InF3(01-12) slab, reaction In(acnac)* + F* + Hacnac(g) → In(acnac)2* + HF(g) (acnac = 4-iminopent-2-en-2-olate) at a top In atom (originally bonded to 6 F), A = 1.17 nm² per surface cell by HSE06-D3(BJ)//r²SCAN+rVV10 (remark: not checked against measurements; a state may be metastable; crowded by its periodic images) => reaction energy for uptake of the ligand -0.16 eV
surface reaction N2H4(ads) → 2 NH2(ads) on Ru(10-15) with 1.8 preadsorbed Cp ligands per nm², lateral cell area: 1.69 nm² by harmonic transition-state theory on RPBE//rev-vdW-DF2 => log₁₀ of the forward rate constant kf (s⁻¹) at 200 °C 12.0, log₁₀ of the forward rate constant kf (s⁻¹) at 300 °C 12.2, log₁₀ of the forward rate constant kf (s⁻¹) at 400 °C 12.4, log10 of the reverse rate constant in s⁻¹ at 300 °C, per site at unit coverages -11.3
Ti (space group P6_3/mmc), vacancy-assisted La migration, substituting for Ti, as a complex with a vacant Ti site by r²SCAN => La magnetic moment at the saddle point 0.02 μB, transition-state relaxation volume 5.3 Å^3, nearest lanthanum-titanium distance at the transition state 2.84 angstrom
amorphous In-Ga-Zn oxide (In:Ga:Zn = 3:2:1), Ga atom (bonded to 6 O; 3.74 Å from the defect) at an O vacancy holding one H (charge -1; as H on metal; the missing O was bonded to 2 In, 1 Ga and 1 Zn; nearest metals Ga at 1.9 Å, Zn at 2.1 Å, In at 2.2 Å, In at 2.4 Å and In at 3.6 Å) by r²SCAN (remark: not checked against measurements; a learned potential made the glass; it may ionize in a larger cell; metals trap two of the electrons, and in HSE06 such forms are almost never as stable as charge +1; without the cell's charged background, about 0.2 eV higher per unit of positive charge; with the core hole its sign may differ) => Ga 1s XPS binding energy shift (initial-state approximation) referenced to the mean of all Ga sites in the defect-free film -0.26 eV, initial-state gallium 1s core-electron binding energy minus that of the same atom without the defect -0.13 eV
cassiterite (SnO2), S_{i} diffusion, path: the lowest for long-range travel along one line, charge +2 by HSE (remark: not checked against measurements) => migration energy 1.42 eV
monoclinic ZrO2, Hf-on-Zr substitution next to interstitial O (Hf_{Zr}–O_{i}), charge +1, spin 1/2, about C1 symmetry, nucleus: Zr with 7 O at 2.07 to 2.27 Å, 3.23 Å from the atom with the most spin by r²SCAN on HSE06 geometries (remark: this charge is never the stable one; the isotropic part lacks core polarization; in a test radical the isotropic part was over 25% off the all-electron value) => axial hyperfine parameter b of ⁹¹Zr (defined by A∥ = a + 2b) -0.45 MHz
wurtzite AlN with Mg on 8.33% of the cation sites and Hf on 8.33% of the cation sites, (0001) film at 0% biaxial strain, one quasi-random Al40Mg4Hf4N48 cell, lowest unconstrained path found for polarization reversal in 48 formula units by r²SCAN+rVV10 => V‡ per cation site 22.03 Å^3, ratio of lattice constants c/a at the transition state 1.595, calculated bandgap energy (at the transition state) 3.10 eV
layered hexagonal (held flat) AlN with Zn on 8.33% of the cation sites and Zr on 8.33% of the cation sites, clamped to the wurtzite phase's (0001) plane at 0% biaxial strain, one quasi-random Al40Zn4Zr4N48 cell by HSE06 on r²SCAN+rVV10 geometries (remark: this method missed its lab check) => calculated bandgap energy (counting any defect levels) 2.92 eV
bare θ-TaN(0001), ending in Ta, N atom (in C2H6N; bonded to 2 C, and to 3 Ta of the surface) of reacted SiMe2(NMe2)2 (split into C4H12NSi (on Ta) and C2H6N (on Ta)), adsorbate coverage of 1.12 per nm² by r²SCAN on r²SCAN+rVV10 geometries (remark: the surface is metastable, as it has a lower form; other products may be lower) => ground-state Bader charge of N -1.32 e, Bader charge of N with the core hole (hole charge included) -1.24 e, increase in the adsorbate's Bader electron population with the core hole (an overestimate of the charge transfer) 0.62
Si(NHSiH3)F2-NHSiH3 + NH4⁺/HF2⁻ reaction in water (Si–N cleavage, silicon nitride cluster model), microsolvated by 3 additional H2O, c(preassociated etchant) = 1 mol/L, competing associative path, not the lowest path found by r²SCAN-D4/SMD//B3LYP-D4 (remark: this method missed its lab check; ωB97M-V's Si-N barriers are far below those from measured etch rates) => ΔG‡ at 25 °C (maximum rise in G from the reactants or any prior minimum) 31.7 kJ/mol
a free-standing (010) film of 6 cation layers cut from polar orthorhombic (Pca21) ZrO2, polar axis c, 2×1 cell, bare, doped with 1 Si for Zr per 54 Å² cell, dopants in the outermost cation layer by LDA on r²SCAN+rVV10 geometries (remark: not checked against measurements) => Si incorporation energy with uptake of α-cristobalite SiO2 and release of monoclinic ZrO2 -0.225 eV per Si, doping-induced change in the vacuum level difference (dopant-side surface minus opposite surface) -0.11 eV
a single Mo adatom on Al(111) with Ta in a quarter of its top layer by r²SCAN+rVV10 (remark: the added element's arrangement is assumed) => shortest adatom–Al bond length at the saddle point of the hop with the lowest activation energy 2.66 angstrom, vertical distance above the clean surface's outermost atom at the saddle of the minimum-barrier hop 2.02 angstrom, absolute Hirshfeld spin moment of the adatom at the saddle point of the easiest hop 4.17 μB
polar orthorhombic (Pca21) ZrO2 with Ce on 12.5% of the cation sites, (001) film at +2% biaxial strain, one quasi-random Zr28Ce4O64 cell, uniform polarization reversal with oxygen crossing the cation planes, through Pbcm by LDA (remark: not checked against measurements) => ferroelectric switching barrier 128.8 meV per formula unit, ΔE between final and initial polarization states, E_final − E_initial, with dopants kept on their original sites -0.3 meV per formula unit, ferroelectric polarization Ps along c, half of the total reversal 2P_s 71.7 μC/cm²
a-InGaZnO4 surface at a coverage of 6.9 OH/nm², band of the Si-N stretch of N bonded to two C and Si (mixed with the symmetric N-C stretch of CH3 bonded to N; one mode per cell) at the reacting site before the step O-H* + O-SiMe2(NMe2)* → (O)2SiMe2* + HNMe2 (earlier: SiMe2(NMe2)2 binds at O-H and loses NMe2 as HNMe2), A_cell = 1.2 nm² by GGA-PBEsol (remark: one small patch, and a learned potential made the glass) => bond length averaged over the stretching bonds 1.806 angstrom
gaseous Ni(CO)3(PH3), name: tricarbonyl(phosphine)nickel by binary-encounter-Bethe (BEB) theory on G0W0 levels//ωB97X-D3(BJ) (remark: not checked against measurements) => total electron ionization cross section at 50 eV 15.5 Å², total electron ionization cross section at 70 eV 17.1 Å², total electron ionization cross section at 100 eV 17.6 Å², total electron ionization cross section at 200 eV 15.3 Å², total electron ionization cross section at 500 eV 9.88 Å², total electron ionization cross section at 1000 eV 6.25 Å²
second intermediate in the aqueous cleavage of the Ge-O bond of Ge(OH)F2-OSiH3 (a cluster model of SiGe's oxide) by water, 3 further explicit waters, in pure water, associative path; at this point: adduct by B3LYP-D4/C-PCM => interatomic distance r(Ge-O) for the bond to the departing group 1.839 angstrom